Calculated properties

Within DD-PBE0 on HSE06 geometries, a substitutional Ni atom (Ni(Si)) in elemental silicon (Si) (charge -1, spin 1/2, about Cs symmetry, nucleus: Si with 1 Ni at 2.27 Å and 3 Si at 2.35 to 2.39 Å, 2.27 Å from the atom with the most spin, mean of 2 alike) (remark: not the lowest state that a search found; the ground state is unsure; the isotropic part lacks core polarization) is found to have an A_iso(²⁹Si) of -106 MHz and an axial spin-dipolar term b of the ²⁹Si A-tensor (A∥ = a_iso + 2b) of -12.3 MHz.
A defect pair of a Si-site vacancy and a N dopant on a C site (V(Si)–N(C)) in 3C-carborundum (3C polytype, charge 0, spin 3/2, about C3v symmetry, nucleus: Si with 4 C at 1.88 to 1.89 Å, 4.61 Å from the atom with the most spin, mean of 6 alike) was studied in PBEsol on HSE06 geometries (remark: a state with opposed spins is lower; not HSE06's ground state; the isotropic part lacks core polarization), where its A_iso(²⁹Si) equals -2.05 MHz and its axial spin-dipolar term b of the ²⁹Si A-tensor (A∥ = a_iso + 2b) equals -0.44 MHz.
Within PBEsol on HSE06 geometries, a Zr dopant on a Si site (Zr(Si)) in β-trisilicon tetranitride (No. 176) (charge -1, spin 1/2, about Cs symmetry, nucleus: Si with 4 N at 1.67 to 1.74 Å, 3.25 Å from the atom with the most spin) (remark: the isotropic part lacks core polarization) is found to have an A_iso(²⁹Si) of -20.4 MHz and an axial spin-dipolar term b of the ²⁹Si A-tensor (A∥ = a_iso + 2b) of -1.50 MHz.